First-principles data

C3 N3 Nb5 Ta1 [P31m], 1/1 superlattice by rSCAN (remark: doubtful: it includes the strain energy of another functional's geometry) → ΔE_f -1.01 eV atom⁻¹
Ag2 O1 [Fm-3m] by DFT (PBEsol) → ΔE_f 0.24 eV atom⁻¹ [experiment: Ag2 O1 (Pn-3m): formation enthalpy = -30.6 kJ/mol (298 K)]
C2 Co3 Ni3 Zn2 [R-3m], 1/1 superlattice by DFT (PBE) → ΔE_f -0.07 eV atom⁻¹
Te2 W1, atomically thin sheet by TPSS (remark: doubtful: it includes the strain energy of another functional's geometry) → ΔE_f -0.05 eV atom⁻¹
InGaAlAs2Sb [Pmn21], 2 + 2 superlattice by DFT (PBE) → ΔE_f -0.24 eV atom⁻¹
Bi1 Ge1 Sb1 Se4, atomically thin sheet by DFT-LDA (remark: doubtful: it includes the strain energy of another functional's geometry) → ΔE_f -0.21 eV atom⁻¹
Br1 Cl1 Cs1 I1 Sn1 [P4/mmm], 1/1 superlattice by PW91+SOC (remark: doubtful: it includes the strain energy of another functional's geometry) → ΔE_f -1.25 eV atom⁻¹
ordered Hf0.25Zr0.75C [Cmmm] by DFT (PBEsol) → ΔE_f -0.96 eV atom⁻¹
Al1 Ga1 Hf4 Pt2 [Pmmm], 1/1 superlattice by DFT-LDA (remark: doubtful: it includes the strain energy of another functional's geometry) → ΔE_f -0.66 eV atom⁻¹
Li1 S1 Sc1 Se1 [P3m1], 4/4 superlattice by PET-MAD-S 1.6 (machine-learned potential) → ΔE_f -1.75 eV atom⁻¹
MnCoAs2P2 [P2/m], 1 + 1 superlattice by SevenNet-0 (machine-learned potential) → ΔE_f -0.41 eV atom⁻¹
Hg1 In1 Na1 Sr1 [P4/nmm], 1/1 superlattice by revPBE+D3(BJ) (remark: doubtful: it includes the strain energy of another functional's geometry) → ΔE_f -0.33 eV atom⁻¹